First-principles data

AlAu₃Y₂ (Fmmm)
functional: r2SCAN
mean Bader charge (Y): 1.78 e
mean Bader charge (Au): -1.61 e
mean Bader charge (Al): 1.27 e

LaMg₂MnN₄ (Pmn2₁)
functional: r2SCAN
mean Bader charge (La): 1.88 e
mean Bader charge (Mg): 1.69 e
mean Bader charge (Mn): 1.61 e
mean Bader charge (N): -1.72 e

SnSr₂Te₄ (Ama2)
functional: r2SCAN+rVV10
mean Bader charge (Sr): 1.50 e
mean Bader charge (Sn): 0.77 e
mean Bader charge (Te): -0.94 e

Pt₂Sc₃Zn₉ (Immm)
functional: r2SCAN
mean Bader charge (Sc): 1.59 e
mean Bader charge (Pt): -1.36 e
mean Bader charge (Zn): -0.23 e

Ge₅La₅Pd₂ (C2/m)
functional: r2SCAN
mean Bader charge (La): 1.49 e
mean Bader charge (Pd): -0.92 e
mean Bader charge (Ge): -1.12 e

InLa₂Sn (Imma)
functional: r2SCAN
mean Bader charge (La): 1.15 e
mean Bader charge (In): -0.95 e
mean Bader charge (Sn): -1.35 e

C₁₄H₁₀BrN₃ (Cc)
functional: r2SCAN+rVV10
mean Bader charge (C): 0.14 e
mean Bader charge (H): 0.11 e
mean Bader charge (N): -0.96 e
mean Bader charge (Br): -0.10 e

LaSb₂Ti (P4/nmm)
functional: r2SCAN+rVV10
mean Bader charge (La): 1.46 e
mean Bader charge (Ti): 0.90 e
mean Bader charge (Sb): -1.18 e

AmCrOS₂ (C2/m)
functional: r2SCAN
mean Bader charge (Cr): 1.48 e
mean Bader charge (Am): 1.93 e
mean Bader charge (O): -1.27 e
mean Bader charge (S): -1.07 e

Cl₆InK₂Tl (R3)
functional: r2SCAN+rVV10
mean Bader charge (K): 0.88 e
mean Bader charge (Tl): 0.75 e
mean Bader charge (In): 1.75 e
mean Bader charge (Cl): -0.71 e

FeGa₂Pt₉ (P4/mmm)
functional: r2SCAN
mean Bader charge (Fe): 1.07 e
mean Bader charge (Pt): -0.34 e
mean Bader charge (Ga): 0.99 e

MgO₆TeTi (P3̄1c)
functional: r2SCAN
mean Bader charge (Mg): 1.79 e
mean Bader charge (Ti): 2.36 e
mean Bader charge (Te): 3.45 e
mean Bader charge (O): -1.27 e

CuGa₂Pt₉ (P4/mmm)
functional: r2SCAN
mean Bader charge (Pt): -0.28 e
mean Bader charge (Cu): 0.50 e
mean Bader charge (Ga): 1.02 e

Cs₂S₂SeSi (C2/m)
functional: r2SCAN+rVV10
mean Bader charge (Cs): 0.81 e
mean Bader charge (Si): 2.55 e
mean Bader charge (Se): -1.31 e
mean Bader charge (S): -1.44 e

Cu₆Ga₅Hf₃ (Immm)
functional: r2SCAN
mean Bader charge (Hf): 1.60 e
mean Bader charge (Cu): -0.49 e
mean Bader charge (Ga): -0.38 e

InNi₂Tm₂ (Cmmm)
functional: r2SCAN
mean Bader charge (Tm): 1.48 e
mean Bader charge (Ni): -1.06 e
mean Bader charge (In): -0.84 e

Ca₃Sn₂ (P4/mbm)
functional: r2SCAN
mean Bader charge (Ca): 1.28 e
mean Bader charge (Sn): -1.91 e

AgPd₂ (C2/m)
functional: r2SCAN
mean Bader charge (Pd): -0.07 e
mean Bader charge (Ag): 0.14 e

AgMgScSn (Pmmm)
functional: r2SCAN
mean Bader charge (Sc): 1.43 e
mean Bader charge (Mg): 1.48 e
mean Bader charge (Ag): -1.35 e
mean Bader charge (Sn): -1.55 e

GaMg₅Sn₆ (Cmmm)
functional: r2SCAN
mean Bader charge (Mg): 1.48 e
mean Bader charge (Ga): -0.22 e
mean Bader charge (Sn): -1.20 e

C7H8BNO2 (P212121)
functional: r2SCAN+rVV10
mean Bader charge (C): 0.20 e
mean Bader charge (H): 0.07 e
mean Bader charge (B): 2.29 e
mean Bader charge (O): -1.34 e
mean Bader charge (N): -1.50 e

I₈Li₂Pa (C2/m)
functional: r2SCAN+rVV10
mean Bader charge (Li): 0.89 e
mean Bader charge (Pa): 2.13 e
mean Bader charge (I): -0.49 e

Ga₆MgNi (R3̄m)
functional: r2SCAN
mean Bader charge (Mg): 1.59 e
mean Bader charge (Ni): -0.70 e
mean Bader charge (Ga): -0.15 e

PdPt₅Sn₂ (Pbam)
functional: r2SCAN
mean Bader charge (Pd): -0.14 e
mean Bader charge (Pt): -0.45 e
mean Bader charge (Sn): 1.19 e